When Hf3Sn (P63/mmc) (start: r²SCAN) is calculated with G0W0 from r2SCAN, the lifetime of electrons at 2 eV by G0W0 is 4.1 fs, the inelastic mean free path of electrons at 2 eV by G0W0 is 1.7 nm, the lifetime of holes at 2 eV by G0W0 is 3.6 fs, the inelastic mean free path of holes at 2 eV by G0W0 is 1.2 nm and the inelastic mean free path of electrons at 5 eV by G0W0 is 0.4 nm. We ran G0W0 from r2SCAN on kotulskite (PdTe) (P63/mmc) and found that its lifetime of electrons at 2 eV by G0W0 is 3.3 fs, its inelastic mean free path of electrons at 2 eV by G0W0 is 1.6 nm, its inelastic mean free path of electrons at 5 eV by G0W0 is 2.4 nm, its lifetime of holes at 2 eV by G0W0 is 6.9 fs and its inelastic mean free path of holes at 2 eV by G0W0 is 2.76 nm. When V2B3 (Cmcm) is calculated with G0W0 from r2SCAN, the lifetime of electrons at 2 eV by G0W0 is 5.2 fs, the inelastic mean free path of electrons at 2 eV by G0W0 is 1.15 nm, the inelastic mean free path of electrons at 5 eV by G0W0 is 0.4 nm, the lifetime of holes at 2 eV by G0W0 is 8.5 fs and the inelastic mean free path of holes at 2 eV by G0W0 is 2.3 nm. When SnGaPd4 (Pmn21) (start: r²SCAN) is calculated with G0W0 from r2SCAN, the lifetime of electrons at 2 eV by G0W0 is 14.0 fs, the inelastic mean free path of electrons at 2 eV by G0W0 is 10.1 nm, the lifetime of holes at 2 eV by G0W0 is 10.4 fs, the inelastic mean free path of holes at 2 eV by G0W0 is 1.3 nm and the inelastic mean free path of electrons at 5 eV by G0W0 is 2.1 nm.